According to HSE06, C on O's site next to a vacancy of O in HfZrO4 (Pc) (polar orthorhombic phase, Hf and Zr in alternate (001) planes, charge +3, spin 1/2, on the O site with 1 Hf and 2 Zr at a mean 2.11 Å and the O site with 2 Hf and 1 Zr at a mean 2.11 Å, about C1 symmetry) has a N↑ − N↓ summed over all C atoms of 0.66 electrons, a N↑ − N↓ summed over all Hf atoms of 0.07 electrons, a N↑ − N↓ summed over all O atoms of 0.21 electrons and a N↑ − N↓ summed over all Zr atoms of 0.06 electrons.

At the r2SCAN on HSE06 geometries level, a carbon substitutional on nitrogen next to a nitrogen vacancy (CN–VN) in disilicon dinitride oxide (Cmc21) (defect charge -1, electron spin 1/2, point symmetry ~C1) shows a N↑ − N↓ summed over all C atoms of -0.01 electrons, a N↑ − N↓ summed over all N atoms of 0.20 electrons, a N↑ − N↓ summed over all O atoms of 0.07 electrons and a N↑ − N↓ summed over all Si atoms of 0.74 electrons.

According to PBEsol on HSE06 geometries, interstitial Ti in 4H-SiC (P63mc) (4H polytype, charge +1, spin 3/2, about C3v symmetry) has a N↑ − N↓ summed over all C atoms of 0.84 electrons, a N↑ − N↓ summed over all Si atoms of 0.85 electrons and a N↑ − N↓ summed over all Ti atoms of 1.31 electrons.

According to DD-PBE0 on HSE06 geometries, carbon in an interstitial position (C_i) in zinc blende Si0.5Ge0.5 (F-43m) (ordered alloy, charge state -1, S = 1/2, approximately Cs symmetry) has a N↑ − N↓ summed over all C atoms of 0.02 electrons, a N↑ − N↓ summed over all Ge atoms of 0.66 electrons and a N↑ − N↓ summed over all Si atoms of 0.32 electrons.